First-principles data

We ran DD-PBE0 on HSE06 geometries on the N–N complex ($\mathrm{N_{O}}$–$\mathrm{N_{O}}$) in ferroelectric orthorhombic hafnium(IV) oxide (charge +1, spin 1/2, on the O site with 3 Hf at a mean 2.10 Å and the O site with 3 Hf at a mean 2.10 Å, about C1 symmetry, nucleus: N with 1 N at 1.37 Å and 4 Hf at 2.17 to 2.90 Å, part of the defect, 1.37 Å from the atom with the most spin) (remark: the electron may be partly the host's own) and found that its isotropic hyperfine parameter A$_{iso}$ of ¹⁴N is 4.05 MHz, its nitrogen-14 anisotropic hyperfine parameter (A∥ − a)/2 is 14.4 MHz and its integrated spin magnetization in the atom's Voronoi volume is 0.282 electrons.
We ran RPBE ΔSCF on r2SCAN+rVV10 geometries on an N atom (bonded to 2 C and Zr; N-C 1.45 to 1.46 Å, N-Zr 2.08 Å) of intact adsorbed Zr(NEtMe)4 on clean (111) surface of copper (adsorbate coverage of 0.67 per nm²) (remark: not checked against measurements; the hole is probably overscreened in this small cell; a charge-transfer final state, so the main line may lie higher) and found that its core-level N 1s binding-energy shift (relative to N bonded to 2 C and Zr in gaseous Zr(NEtMe)4, after adding the adsorbate-free surface's work function) is -0.11 eV.
We ran r²SCAN on the antiphase boundary on (112) in cubic boron monophosphide (F-43m) (cell with two inequivalent boundaries, repeated every 30 Å) (remark: not checked against measurements; an upper limit for either boundary, as the two edges lie on different ones) and found that its calculated band-gap shrinkage is 0.566 eV.
We ran binary-encounter-Bethe (BEB) theory on Hartree-Fock orbitals with an ωB97M-V threshold on gaseous MgO (name: magnesium monoxide) (remark: this method missed its lab check; spin-contaminated) and found that its maximum total EI cross section is 4.46 Å².
We ran r2SCAN+rVV10 on one Xe atom in FSG (SiOF) with 7 at.% F (modeled as Si$_{36}$F$_{8}$O$_{68}$) (at one cell's bottleneck, in a ring of 10 Si and 10 O atoms, centred 1.55 Å from the nearest atom of the undisturbed glass, closest contact Xe to F 2.80 Å) (remark: not checked against measurements; the glass is a bond-switching model) and found that its activation energy of permeability (peak of the lowest-barrier path across the glass, gas-phase reference) is 2.12 eV, its bottleneck energy of the easiest diffusion path through the glass, relative to the most stable site is 2.39 eV and its ΔE$_{ZPE}$ for the barrier to permeation is 0.01 eV.
We ran r2SCAN+rVV10 on the etch step (*Ge)(*Si)(*SiF)GeF + H(g) → (*Ge)(*SiF)GeHF + *Si• (H• breaking the Ge-Si back bond, from the Ge side) on Si$_{0.5}$Ge$_{0.5}$(100)-(2×1):F (one F per dimer atom) (at a site with one Ge that starts bonded to F at 1.75, Si at 2.40, Si at 2.47 and Ge at 2.44 Å, whose 2.40 Å bond breaks, 1.22 nm² cell) (remark: one random arrangement of the alloy) and found that its Δμ$_{⊥}$ per cell (initial surface → adsorbed products, outward positive) is 0.18 e Å.
When the gas-phase protolysis SiCl3OH + H2O → SiCl2(OH)2 + HCl is calculated with PBE0-D3(BJ)//ωB97X-D3(BJ) (remark: the same calculation in ωB97M-V missed its lab check on activation energies; part of the path wasn't followed, so the barrier may be higher), the ΔH‡ (298 K, singlet path, vs. separated reactants) is 60.7 kJ/mol.
We ran HSE06 on Mg on Al's site next to interstitial H in wurtzite AlN (P63mc) (charge +1, spin 1/2, about Cs symmetry, nucleus: Al with 4 N at 1.87 to 1.91 Å, 1.91 Å from the atom with the most spin, mean of 2 alike) (remark: the isotropic part lacks core polarization) and found that its isotropic component of the aluminum-27 hyperfine interaction is -25.1 MHz and its axial part b of the aluminum-27 hyperfine interaction (A∥ = A$_{iso}$ + 2b) is 0.90 MHz.
When gaseous GeCl4(NH3) (name: amminetetrachlorogermanium) is calculated with binary-encounter-Bethe (BEB) theory on G0W0 levels//ωB97X-D3(BJ) (remark: not checked against measurements), the Maxwellian EII rate coefficient at kT_e = 2 eV is 3.9e-16 m³/s, the Maxwellian EII rate coefficient at kT_e = 3 eV is 3.7e-15 m³/s, the Maxwellian EII rate coefficient at kT_e = 5 eV is 2.7e-14 m³/s and the Maxwellian EII rate coefficient at kT_e = 10 eV is 1.4e-13 m³/s.
We ran ωB97M-V//ωB97X-D3(BJ) on the reactant complex of the gas-phase abstraction Rh(EtCp)(chd) + CH3 → Rh(cyclo[CH2CHCHCHCHCH])(EtCp) + CH4 (doublet; chd: 1,3-cyclohexadiene) (remark: not checked against measurements) and found that its H − H(separated reactants) at 298 K is -2.2 kJ/mol.
We ran HSE06 on r2SCAN+rVV10 geometries on ML SiTe (structure type: SnS) (initialized with a polar distortion and relaxed) (remark: not checked against measurements; another form is lower than the polar one) and found that its VBM vs. top-side vacuum level at fractional position 0.74 along Γ–X, counted from Γ is -3.833 eV and its conduction band minimum relative to the vacuum above (at 0.75 of the way from Γ to X) is -3.200 eV.
We ran rev-vdW-DF2 on an ordered monolayer of the alcohol C8H18O (R-OH → RO* + ½ H2, R = octyl) on bare Rh(111) (4.6 molecules per nm², 2 per cell) (remark: this kind of calculation missed its lab check; such changes were mostly too negative) and found that its coating-induced work function change is -1.56 eV.